## gas-phase silylation Ti(N(CH3)2)3Cp + SiH4 → Ti(N(CH3)2)2(SiH3)Cp + HN(CH3)2
PW6B95-D3(BJ)//ωB97X-D3(BJ) results
remark: not checked against measurements
activation enthalpy at 298 K (from separated reactants, singlet path): 114.7 kJ/mol

## InAs (F-43m) at 6.25% Y occupancy of the In site (1.1×10²¹ Y atoms per cm³), neutral dopant in a periodic supercell, lattice parameters fixed at undoped r2SCAN+rVV10 values, -43m site symmetry
DFT-r2SCAN results
remark: not checked against measurements
mean nearest-neighbor distance of Y: 2.746 Å
displacement of Y from the lattice site: 0.00 Å
mean nearest-neighbor distance of the replaced atom in the undoped host: 2.634 Å

## cubic CaF2, Ta in an interstitial position (Ta_i)
DFT-r2SCAN results
remark: the spin is unsure; a lower state may be missing
unpaired electrons (charge -1): 2

## AlMe2Cl adsorbed on amorphous Al2O3 with 7.2 F per nm², intact molecule, surface coverage 0.90 nm^-2
RPA@PBEsol//r2SCAN+rVV10 results
remark: not checked against measurements; one small patch, and a learned potential made the glass; counts from the monomer, though the vapour can be largely dimers; the surface is metastable, as it has a lower form; a bond of the surface opens
adsorption energy (negative if bound): -1.74 eV

## sinoite (Si2ON2), substitutional Re impurity at the Si site (Re_Si)
DFT-r2SCAN results
distance from the Re atom to its nearest neighbour, N (charge -3): 1.67 Å
displacement of the Re atom from the lattice site (charge -3): 1.00 Å
distance from the Re atom to its nearest neighbour, N (charge -4): 1.79 Å
displacement of the Re atom from the lattice site (charge -4): 0.56 Å

## amorphous SiO2 with 4.1 OH groups/nm², N atom (in C16H41HfN4; bonded to H, 2 C and Hf; donating an H bond to O) of reacted Hf(NEt2)4 (turned into C16H41HfN4 (with H from the slab, on O)), adsorbed at an areal density of 0.34/nm²
PBEsol ΔSCF on r2SCAN+rVV10 geometries results
remark: its lab check passed, but had no case like this; one small patch, and a learned potential made the glass; the surface is metastable, as it has a lower form; other products may be lower
core-level N 1s binding energy (from the vacuum level of the adsorbate-free surface, calibrated to one measured line): 405.22 eV

## zinc-blende GaAs, C in an interstitial position (C_i), charge +1, spin 1/2, about C2v symmetry, nucleus: Ga with 4 As at 2.43 to 2.46 Å, 3.47 Å from the atom with the most spin, mean of 4 alike
DD-PBE0 on HSE06 geometries results
remark: the isotropic part lacks core polarization
isotropic ⁶⁹Ga hyperfine coupling a: 117 MHz
axial ⁶⁹Ga hyperfine coupling b (A∥ = a + 2b): 9.00 MHz

## CHC on the Si-terminated (10-12) surface of TaSi2
rev-vdW-DF2 results
net Bader charge on the adsorbate: -2.35 e
work function change on adsorption (one adsorbate per 1.53 nm²): -0.08 eV
highest harmonic wavenumber of the adsorbate: 2995 cm-1

## CN/IrSi(011), Si-terminated, axes b < a < c
rev-vdW-DF2 results
net Bader charge on the adsorbate: -0.81 e
work function change on adsorption (one adsorbate per 1.57 nm²): 0.10 eV
highest harmonic wavenumber of the adsorbate: 1803 cm-1

## Si DB backed by three Si atoms near the Si(001)/Al2O3 interface, 0.5 Å into the Si from interface 2, the lower (001) face of Si against Al2O3, total charge +1, reaction: Si-H + H on an anion → bare Si + H2
DFT-HSE06 results
remark: one path at one site in one model; this method missed its lab check
forward barrier: 1.99 eV
reverse barrier: 0.27 eV
reaction energy (final less initial state): 1.72 eV

## ferroelectric orthorhombic HfO2, C–H complex (C_O–H_i), most stable configuration of each charge state
DFT-HSE06 results
remark: not checked against measurements
relaxation volume (charge -1, Fermi level at the valence band top): 7.2 Å³
relaxation volume (charge -1, Fermi level at the conduction band bottom): 5.8 Å³
slope of the formation energy with tensile biaxial strain in the (001) plane (charge -1, Fermi level at the valence band top): -105 meV/%
slope of the formation energy with tensile strain under uniaxial stress along [100] (charge -1, Fermi level at the valence band top): -25 meV/%

## gaseous Mo(iPrCp)H⁺, quartet, cation of: hydrido(isopropylcyclopentadienyl)molybdenum
ωB97M-V//ωB97X-D3(BJ) results
remark: a ground state's spin is unsure
electronic energy of the doublet relative to the quartet: 0.13 eV

## CH3CN(ads) on Ir(111)
detailed balance with unit sticking on optB88-vdW//rev-vdW-DF2 results
remark: the same calculation in rev-vdW-DF2 missed its lab check on binding energies
log10 of the desorption rate constant in s⁻¹ (200 °C): 4.6
log10 of the desorption rate constant in s⁻¹ (300 °C): 6.8
log10 of the desorption rate constant in s⁻¹ (400 °C): 8.3

## wurtzite AlN with Li on 2.08% of the cation sites and Ti on 4.17% of the cation sites, stress-free, one quasi-random Al45Ti2LiN48 cell
DFT-r2SCAN results
longitudinal sound speed along c at open circuit: 10.71 km/s

## InF3(01-12) surface, reaction In* + 3 F* + 2 PMe3(g) → In vacancy + InF3(PMe3)2(g) at a top In atom (originally bonded to 6 F), 1.17 nm² surface cell
HSE06-D3(BJ)//r2SCAN+rVV10 results
remark: not checked against measurements
overall reaction energy per atom removed: 2.10 eV

## amorphous In-Ga-Zn oxide (In:Ga:Zn = 1:1:4), O atom (bonded to 1 Ga and 3 Zn at 1.83 to 2.12 Å), defect-free, quenched sample 2
HSE06 on r2SCAN geometries results
remark: such values missed their lab check; a learned potential made the glass
quadrupole coupling C_Q of ¹⁷O: -3.29 MHz

## Ga_Ni in NiSi(111) (Ni/Si-terminated, site depth 0.3 Å), lattice constants ordered b < a < c, gallium displaced from the site upon relaxation
rev-vdW-DF2 results
remark: this method missed its lab check on pure metals
substitution energy (Ga taken from gaseous GaH3 minus 3/2 H2, Ni returned to ferromagnetic solid Ni): -0.72 eV
segregation energy (from the like site 4.0 Å deep, negative if this site is favored): -1.56 eV

## reaction Ni(tmeda)Cl2* + SiH3* → Ni(tmeda)Cl* + SiH3Cl* on Si-terminated NiSi2(111), tmeda: tetramethylethylenediamine
harmonic transition-state theory on r2SCAN+rVV10//rev-vdW-DF2 results
remark: the same calculation in rev-vdW-DF2 missed its lab check on barriers; the path may rise further; only an estimate, as no saddle converged; further bonds break past the saddle
log10 of the forward rate constant in s⁻¹ (200 °C, per site at unit coverages): -0.3
log10 of the forward rate constant in s⁻¹ (300 °C, per site at unit coverages): 1.8
log10 of the forward rate constant in s⁻¹ (400 °C, per site at unit coverages): 3.2
log10 of the backward rate constant in s⁻¹ (300 °C, per site at unit coverages): -2.7

## gas-phase dissociation MgCpBr → MgCp + Br
CCSD(T)//ωB97X-D3(BJ) results
remark: not checked against measurements
bond dissociation energy at 0 K: 4.26 eV

## gaseous bromine trifluoride (BrF3), F atom (bonded to Br; F-Br 1.83 Å; one of 2 alike), free molecule
HSE06 ΔSCF on r2SCAN+rVV10 geometries results
core-level F 1s binding energy (from the vacuum level, calibrated to one measured line): 691.82 eV
core-level F 1s binding-energy shift (relative to F bonded to H in gaseous HF): -2.49 eV

## reaction C2Cl4(g) + e⁻ → CCl2⁺(g) + CCl2⁻(g) + e⁻, parent molecule: tetrachloroethylene
ωB97M-V//ωB97X-D3(BJ) results
remark: not checked against measurements
thermochemical threshold energy at 0 K: 12.48 eV

## the reaction CH2NH* → CH2* + NH* on Si-terminated TiSi(210) (axes b < c < a)
harmonic transition-state theory on RPBE//rev-vdW-DF2 results
log10 of the forward rate constant in s⁻¹ (200 °C): 3.6
log10 of the forward rate constant in s⁻¹ (300 °C): 5.4
log10 of the forward rate constant in s⁻¹ (400 °C): 6.7
log10 of the backward rate constant in s⁻¹ (300 °C, per site at unit coverages): -4.1
log10 of the reaction probability per collision from the gas (300 °C): -6.2

## PtSi (Pnma), off-center F on Pt's site
DFT-r2SCAN results
remark: not checked against measurements; the crystal distorts easily, so it may depend on the cell
formation energy relative to that of F's most stable site (extreme Pt-rich limit, where a native defect costs no energy): 0.01 eV
formation energy relative to that of F's most stable site (extreme Si-rich limit, where a native defect costs no energy): 0.00 eV
formation energy relative to that of F's most stable site (chemical potentials midway between their two extremes): 0.00 eV

## gaseous CHFBr2, name: dibromofluoromethane
B2GP-PLYP-D3(BJ)//ωB97X-D3(BJ) results
vertical ionization energy: 10.63 eV